First-principles data

With DFT-LDA, we obtain for CuCoPtNi (space group Pmmm) (+1.5% biaxial strain in the (100) plane) a density of states at the Fermi level of 1.482 states/eV per atom, a mean Fermi velocity of 2.384 10⁵ m/s, a spin polarisation near the Fermi level of -64.72 %, a largest spin moment on one atom of 1.674 μB, an energy relative to the unstrained cell of 3.912 meV/atom and a mean in-plane stress, positive in tension of 3.469 GPa. Calculations on AlSn<sub>2</sub> (space group No. 139) (-4.5% uniaxial strain along [110]) with GGA-PBE yield a density of states within about 0.2 eV of the Fermi level of 0.505 states/eV per atom and a uniaxial stress, positive in tension of -0.304 GPa. Calculations on MoSe<sub>2</sub>Te<sub>2</sub>Zr (space group No. 6) with revTPSS yield a density of states within about 0.4 eV of the Fermi level of 0.632 states/eV per atom. Calculations on CdSe<sub>2</sub>Zn (space group No. 160) with PET-OMat-S (machine-learned potential) yield a lowest optical phonon at the zone centre (negative if imaginary) of 43.01 cm⁻¹. Calculations on a free-standing 2D crystal of Se<sub>4</sub>TiZr (+0.5% biaxial strain in its plane) with DFT-LDA yield a work function of 5.55 eV. Calculations on Mo4SSe7 (space group Pm) (+3% biaxial strain in the (001) plane) with DFT-LDA yield a theoretical band gap of 0.36 eV. Calculations on C<sub>2</sub>SiW (space group No. 6) (+1% uniaxial strain along [010]) with PW91 yield a density of states within about 0.4 eV of the Fermi level of 0.355 states/eV per atom. Calculations on GeSiO4 (space group C2) (+3% uniaxial strain along [001]) with GGA-PBE yield a theoretical band gap of 4.49 eV. With GGA-PBEsol, we obtain for hcp Ir (space group P63/mmc) (+3% biaxial strain in the (11-20) plane, other dimensions held) (remark: doubtful) a mean Fermi velocity of 4.811 10⁵ m/s. Calculations on Li<sub>2</sub>Pt (space group No. 194) with PET-OMat-S (machine-learned potential) yield an elastic constant C11 of 102.6 GPa, an elastic constant C12 of 51.56 GPa, an elastic constant C13 of 14.63 GPa, an elastic constant C33 of 122.7 GPa and an elastic constant C44 of -0.61 GPa. Calculations on CsF<sub>6</sub>TiTl (space group No. 156) with GGA-PBEsol yield a volume of 17.8 Å³ per atom. With DFT-LDA, we obtain for Mg3Cu3P4 (space group P-43m) a theoretical band gap of 0.00 eV. With r²SCAN, we obtain for C<sub>5</sub>Hf<sub>2</sub>Mo<sub>2</sub>Nb<sub>2</sub> (space group No. 8) a volume of 12.3 Å³ per atom. Calculations on Si3Sn (space group P-4m2) (+0.8% biaxial strain in the (001) plane) with DFT-LDA yield an energy relative to the unstrained cell of 1.213 meV/atom and a mean in-plane stress, positive in tension of 1.053 GPa. With GGA-PBE, we obtain for FeMnNaO<sub>4</sub> (space group No. 74) (-0.75% uniaxial strain along [001]) a volume of 11.4 Å³ per atom. With rSCAN, we obtain for Cs<sub>2</sub>CuF<sub>6</sub> (space group No. 225) (-3% biaxial strain in the (001) plane) a net magnetic moment of 0.11 μB per atom. With GGA-PBE, we obtain for CoGeTi (space group No. 189) (remark: doubtful: it includes the strain energy of another functional's geometry) a formation energy of -0.58 eV per atom. With GGA-PBE, we obtain for AlAs<sub>6</sub>Ga<sub>5</sub> (space group No. 156) a mean electron effective mass of 0.03 electron masses. With HSE06@PBE, we obtain for double perovskite Cl<sub>6</sub>Cs<sub>2</sub>LuNa a theoretical band gap of 6.91 eV. With MACE-MPA-0 (machine-learned potential), we obtain for Co<sub>3</sub>Fe<sub>3</sub>Si<sub>2</sub> (space group No. 160) (+0.5% biaxial strain in the (0001) plane) a volume of 11.2 Å³ per atom. Calculations on La<sub>4</sub>Rh<sub>3</sub> (space group No. 220) (+1.5% biaxial strain in the (110) plane) with MACE-MPA-0 (machine-learned potential) yield an energy relative to the unstrained cell of 2.657 meV/atom and a mean in-plane stress, positive in tension of 1.075 GPa. With GGA-PBEsol, we obtain for LiNbO<sub>2</sub> (space group No. 194) (+1% biaxial strain in the (0001) plane) a mean electron effective mass of 1.59 electron masses. With EAM (force field), we obtain for 3C-Ag a bulk modulus of 104 GPa. Experiment gives it a bulk modulus of 100 GPa (fcc). With LAK, we obtain for FeO<sub>6</sub>PtSr<sub>2</sub> (space group No. 123) a net magnetic moment of 0.48 μB per atom.